With PBEsol ΔSCF on r²SCAN+rVV10 geometries, we obtain for a surface Cu atom (bonded to O; 3.2 Å below the adsorbate-free surface's top heavy atom; one of 6 alike) beside reacted AlMe3 (split into CH3Al (on O), CH3 (on O) and CH3CuO (with CuO from the slab, with no bond to the surface)) on clean Cu2O(111) slab (θ = 0.81 nm⁻²) (remark: its lab check passed, but had no case like this; another termination may be more stable; the surface is metastable, as it has a lower form; includes a rearrangement of the slab; other products may be lower; less sure for a transition metal in a compound) a core-level Cu 2p3/2 binding-energy shift (relative to the substrate's own line) of -0.08 eV.
With LC-ωPBE-D3(BJ)/SMD//B3LYP-D4, we obtain for the aqueous cleavage of the Si-N bond of Si(NH2)2(OH)-NHSiH3 (a cluster model of silicon nitride) by water (no further explicit waters, etchant at 1 mol/L, associative path) (remark: this method missed its lab check; the change with temperature is unreliable; probably overstates the barrier, as another protonated group would leave first; ωB97M-V's Si-N barriers are far below those from measured etch rates) a log10 of the Eyring rate per bond in s⁻¹ (80 °C, in pure water) of -1.8 and a log10 of the Eyring rate per bond in s⁻¹ (160 °C, in pure water) of 0.1.
With r²SCAN ΔSCF on r²SCAN+rVV10 geometries, we obtain for a surface Cl atom (bonded to C of the adsorbate; 2.0 Å above the adsorbate-free surface's top heavy atom) beside reacted C2H2 (turned into C2H2Cl (with Cl from the slab, on Si)) on Si(100)-(2×1), with one Cl on each dimer atom (coverage 0.85 per nm²) (remark: other products may be lower) a core-level Cl 2p3/2 binding energy (from the vacuum level of the adsorbate-free surface, calibrated to one measured line) of 205.18 eV.
With PBEsol on HSE06 geometries, we obtain for Al on Ge's site next to Si on Ge's site in alpha-quartz GeO2 [P3121] (charge 0, spin 1/2, about C1 symmetry, nucleus: Ge with 4 O at 1.73 to 1.75 Å, 3.72 Å from the atom with the most spin) (remark: HSE06, which gave the structure, may spread the hole too far; the isotropic part lacks core polarization) an isotropic ⁷³Ge hyperfine coupling a of 0.63 MHz and an axial ⁷³Ge hyperfine coupling b (A∥ = a + 2b) of -0.05 MHz.
With optB86b-vdW, we obtain for a bilayer of HfSSe (S-Hf-Se from the bottom) on HfS2 in AbC AcB stacking (stacking notation starts at the bottom, capitals mark anions, common in-plane lattice imposed on the layers) (remark: not checked against measurements) a valence band maximum relative to the vacuum above of -5.784 eV and a conduction band minimum relative to the vacuum above of -5.239 eV.
Calculations on the SiH2CH3/NiSi(111) adsorption system (Ni/Si-terminated, 1.7 CH2CHCH2/nm² preadsorbed) (simulation cell of 1.16 nm² in the surface plane) with rev-vdW-DF2 yield a shortest bond from adsorbate Si to surface Si of 2.36 Å, a C-H bond length within the adsorbate of 1.10 Å, a C-Si bond length within the adsorbate of 1.89 Å and a Si-H bond length within the adsorbate of 1.50 Å.
With TASK on r²SCAN+rVV10 geometries, we obtain for 2H-MoTe2 (P63/mmc) with I on 2.08% of the Te sites (5.4×10²⁰ cm⁻³) (bulk layered crystal, periodic array of neutral dopants, at the undoped r2SCAN+rVV10 lattice, no spin-orbit coupling) (remark: the same calculation in HSE06 missed its lab check) a rise of the absorption edge (undoped host with as many electrons in rigid bands) of 0.075 eV, an optical effective mass (undoped host with as many electrons in rigid bands) of 0.726 m_e and a unscreened plasma energy (undoped host with as many electrons in rigid bands) of 1.01 eV.
With PBEsol, we obtain for germanium in an interstitial position in cubic scandium(III) oxide [Ia-3] (in the lowest-lying minimum on its diffusion path) (remark: not checked against measurements) a relaxation volume (charge 0) of 15.2 Å³.
Calculations on missing oxygen atom in amorphous In-Mg oxide with an In-to-Mg atomic ratio of 5:1 (site average) with HISS (remark: a learned potential made the glass; not checked against measurements; leaves out sites that trap nothing, so probably too deep for the whole film; some of its traps are shallow in r2SCAN, and may ionise in a larger cell) yield a transition level below conduction band (+2/0) of -0.32 eV, a transition level below conduction band (+2/0, after any downhill hop at each charge) of -0.49 eV and a transition level below conduction band (+2/0, with both charges kept at one site) of -0.04 eV.
Calculations on the gas-phase ion-pair formation e⁻ + PMe2(SiMe3) → PMe2⁻ + SiMe3⁺ + e⁻ with ωB97M-V//ωB97X-D3(BJ) (remark: not checked against measurements) yield a thermochemical threshold energy at 0 K of 8.58 eV.
With ωB97X-D3(BJ), we obtain for the exchange reaction TaF5(g) + SiCl(CH3)3(g) → TaClF4(g) + SiF(CH3)3(g) a Ta-F distance (reacting bond in the first reactant) of 1.85 Å, a Ta-F Mayer bond order (reacting bond in the first reactant) of 1.07, a Hirshfeld charge on the Ta in the first reactant of 1.04 e, a Si-Cl distance (reacting bond in the second reactant) of 2.08 Å, a Si-Cl Mayer bond order (reacting bond in the second reactant) of 1.09 and a Hirshfeld charge on the Si in the second reactant of 0.39 e.
Calculations on a Ga atom (bonded to 4 O; to 5 O without the defect; 2.30 Å from the defect) at an O vacancy (charge 0; the missing O was bonded to 1 In, 2 Ga and 1 Zn; nearest metals In at 1.6 Å, Ga at 1.7 Å, Ga at 2.3 Å, Zn at 2.8 Å and Ga at 3.4 Å) in In-Ga-Zn oxide (amorphous, 2:3:1 metal atomic ratio) with LAK on r²SCAN geometries (remark: such values missed their lab check; a learned potential made the glass) yield a quadrupole coupling C_Q of ⁷¹Ga of -17.0 MHz.
Calculations on IrF6* dissociation to IrF5* and F* on the Al/Ir-terminated IrAl(110) surface at a preadsorbed H coverage of 7.8 nm⁻² (simulation cell of 1.02 nm² in the surface plane) with RPBE//rev-vdW-DF2 (remark: the layer rearranges into a higher form than its reference, and a lower one may exist; an adsorbed state may be short-lived) yield an activation barrier from the adsorbed reactant of 0.00 eV.
Calculations on a Ga atom (bonded to 4 O; 3.26 Å from the defect) at interstitial H (charge +1; as a hydroxyl; nearest metals Zn at 2.4 Å, Ga at 2.6 Å, In at 2.7 Å, Ga at 2.9 Å and Ga at 3.3 Å) in In-Ga-Zn oxide (amorphous, 1:4:1 metal atomic ratio) with r2SCAN (remark: such values missed their lab check; a learned potential made the glass) yield a quadrupole coupling C_Q of ⁷¹Ga of -12.7 MHz and a field-gradient asymmetry η of 0.28.
Calculations on phosphorus in an interstitial position in indium aluminum arsenide InAl3As4 [P-43m] (ordered compound, μi set to the pure elements) with HSE06 (remark: a lower state may be missing; not checked against measurements) yield a formation energy with Fermi level in mid gap of 2.82 eV, a most stable charge with Fermi level in mid gap of 1 e, a formation energy with Fermi level at valence band top (charge +1) of 1.74 eV and a formation energy with Fermi level at valence band top (charge -1) of 4.23 eV.
With transition-state theory with Eckart tunneling on PW6B95-D3(BJ)//ωB97X-D3(BJ), we obtain for the gas-phase oxidative addition RhCp(CO) + H2S → RhHCp(SH)(CO) (remark: the same calculation in ωB97M-V missed its lab check on rates; in ωB97M-V at 300 °C it's limited by collisions, so only an upper bound; overstated, as the saddle lies below the reactants; may be far slower at low pressure) a log10 of the rate constant in cm³ molecule⁻¹ s⁻¹ (100 °C, high-pressure limit) of -9.4, a log10 of the rate constant in cm³ molecule⁻¹ s⁻¹ (200 °C, high-pressure limit) of -9.3, a log10 of the rate constant in cm³ molecule⁻¹ s⁻¹ (300 °C, high-pressure limit) of -9.3 and a log10 of the rate constant in cm³ molecule⁻¹ s⁻¹ (400 °C, high-pressure limit) of -9.3.
With DD-RSH-CAM, we obtain for Hf on Mg's site in MgZn3Se4 [P-43m] (an ordered alloy) (remark: spin-orbit coupling matters here, and is left out; less sure for a partly filled d or f shell) a transition level above valence band (+2/+1) of 2.21 eV, a transition level below conduction band (+2/+1) of 1.16 eV, a transition level above valence band (+1/0) of 3.20 eV and a transition level below conduction band (+1/0) of 0.17 eV.
With HSE06 on r²SCAN+rVV10 geometries, we obtain for vacancy-compensated Sc-doped Hf0.25Zr0.75O2 in the antipolar Pbca structure, 6.25% Sc on cation sites, 1.56% V_O on O sites (fully relaxed, single Zr23Hf7Sc2O63 SQS) (remark: not checked against measurements) a calculated band gap (counting any defect levels) of 5.08 eV.
Calculations on a freestanding nanowire (growth direction [110], diameter 0.79 nm) of zirconium trialuminide [I4/mmm] (D0₂₃ structure, 16 atoms per repeat unit, composition Al12Zr4) with r2SCAN (remark: this method missed its lab check on elements' work functions; magnetic here, unlike the bulk, perhaps spuriously) yield a work function of 3.97 eV.
Calculations on the niobium–vacancy complex (Nb_Hf–v_O) in m-hafnium dioxide (charge -3, spin 1, on the O site with 3 Hf at a mean 2.08 Å, about C1 symmetry, nucleus: Nb with 4 O at 2.10 to 2.24 Å and 1 Hf at 2.78 Å, part of the defect and with the most spin) with PBEsol on HSE06 geometries (remark: transition-metal guests' couplings missed their lab check; the ground state is unsure; much of the isotropic part may be the PAW potential's error; the PAW potential put a test molecule's isotropic part far off; the orbital term is left out, and may be large) yield an isotropic ⁹³Nb hyperfine coupling a of 15.2 MHz.
Calculations on a Si atom (bonded to 3 C at 1.87 to 1.99 Å; 1.9 Å from the defect's centre; 1.8 Å into the 4H-SiC from the interface) at a C vacancy (charge 0; 3.7 Å into the 4H-SiC from the interface) in a stack of SiO2 on 4H-SiC(1-100) with PBEsol ΔSCF on HSE06 geometries (remark: atoms' shifts narrowly missed their lab check; one small model of the interface; the frozen core made Si's shifts 12% too large in test molecules) yield a core-level Si 2p binding-energy shift (relative to the mean line inside the 4H-SiC without the defect) of -0.47 eV, an initial-state part of the Si 2p shift (relative to the mean line inside the 4H-SiC without the defect) of 0.04 eV and a final-state (screening) part of the Si 2p shift (relative to the mean line inside the 4H-SiC without the defect) of -0.51 eV.
Calculations on the wet-chemical oxidation of the Ge-Si bond of the SiGe model cluster GeH3-SiH3 by AcOOH with HF in water (concerted oxidation pathway, 3 extra explicit waters, 1 mol L⁻¹ pre-associated etchant) with PBE0-D3(BJ)/SMD//B3LYP-D4 (remark: this method missed its lab check; ωB97M-V's barriers for Ge and SiGe are far above those from measured etch rates) yield a Gibbs energy barrier at 25 °C (largest rise from the reactants or any minimum reached first) of 104.1 kJ/mol and a log10 of the Eyring rate per bond in s⁻¹ (25 °C, 1 mol/L of preassociated etchant) of -5.4.
Calculations on Ga_Mg-doped MgZnO2 (Pmc21) at 6.25% site fraction, 1.3×10²¹ Ga/cm³ (ordered alloy, neutral dopants in a periodic supercell, undoped r2SCAN lattice parameters, without SOC) with LAK on r²SCAN geometries (remark: the same calculation in HSE06 missed its lab check) yield a calculated change in the band gap on doping (between the host-like band edges) of -0.117 eV.
With RPBE, we obtain for Pd3/Rh(111) (putative global minimum, unreacted with the surface) (remark: the same calculation in r2SCAN+rVV10 missed its lab check; this method wrongly makes the bulk metal magnetic) an energy per atom relative to the bulk metal of 0.22 eV.
Calculations on lead at the coincidence-lattice interface between the (001) faces of Mo and TiN (solute on an Mo site, 1.8 Å from the interface, 0.79 nm²/solute, 8:9 matched surface cells, rotated 45°, TiN strained by -0.7%/-0.7%) with r2SCAN (remark: not checked against measurements; an idealized interface, with no sites tried inside the TiN) yield a segregation energy from a substitutional site in bulk Mo (negative if bound) of -1.87 eV.
With LDA, we obtain for tetragonal (P42/nmc) HfO2 with S on 6.25% of the anion sites (stress-free, Hf32O60S4 cell) (remark: the same calculation in r2SCAN+rVV10 missed its lab check; the tetragonal cell is distorted, and is tetragonal only on average) an energy relative to the polar Pca21 phase of 56.2 meV per formula unit.
With B3LYP-D4/C-PCM with no outer waters, we obtain for the monocation [Cd(C3H3O4)(H2O)5]⁺ in water solution (octahedral, singlet, ligand bound by 1 carboxyl O, protonated at carboxyl O; ligand, in any protonation state: malonate) a highest harmonic wavenumber of 3827 cm-1.
With r2SCAN, we obtain for an In atom (bonded to 5 O; 2.95 Å from the defect) at interstitial H (charge +1; as a hydroxyl; nearest metals Ga at 2.4 Å, In at 2.6 Å, In at 2.6 Å, In at 2.7 Å and In at 2.9 Å) in non-crystalline In-Ga oxide of metal composition In:Ga = 1:1 (remark: not checked against measurements; a learned potential made the glass; without the cell's charged background, about 0.2 eV higher per unit of positive charge; with the core hole its sign may differ) an initial-state In 1s binding-energy shift (relative to its element's mean in the defect-free film) of 0.01 eV and an initial-state In 1s binding-energy shift (relative to the same atom without the defect) of 0.15 eV.
Calculations on a surface O atom (bonded to H and 2 Ga; donating an H bond to O; 0.1 Å below the adsorbate-free surface's top heavy atom; one of 2 alike) beside reacted H2O2 (split into O2 (on Ga) and 2 × H (on O)) on bare β-Ga2O3(010) (coverage 0.73 per nm²) with PBEsol ΔSCF on r²SCAN+rVV10 geometries (remark: its lab check passed, but had no case like this; the surface is metastable, as it has a lower form; other products may be lower) yield a core-level O 1s binding energy (from the vacuum level of the adsorbate-free surface, calibrated to one measured line) of 537.68 eV and a core-level O 1s binding-energy shift (relative to the substrate's own line) of 1.26 eV.
Calculations on chromium at the titanium position in rutile (titania) (charge 0, spin 1, about C2 symmetry, nucleus: Ti with 6 O at 1.85 to 2.09 Å, 3.55 Å from the atom with the most spin, mean of 2 alike) with DD-PBE0 on HSE06 geometries yield a net spin on the atom (in its Voronoi cell) of 0.010 electrons.
With ωB97X-D3(BJ), we obtain for the reactant-side complex (gas-phase ligand exchange, AlF3 + SiCl(CH3)3 → AlClF2 + SiF(CH3)3) (S = 0) a Si-F distance (bond that the reaction forms) of 3.35 Å and a Si-F Mayer bond order (bond that the reaction forms) of 0.00.
With r²SCAN+rVV10 on r²SCAN geometries, we obtain for the recoil ejection of AlBr2 from the surface of initially bare Al(111), then modified (added Br: 10.9 per nm²) (kick along the outward normal to the group AlBr2 as a whole, which has 2 Al-Br bonds to the surface and whose Al lies 2.06 Å below the highest atom, 0.83 nm² cell at 0 K) (remark: the same calculation in r2SCAN missed its lab check on differences between elements' cohesive energies) a frozen-atom removal energy (to take neutral AlBr2 far away with every atom frozen) of 3.57 eV.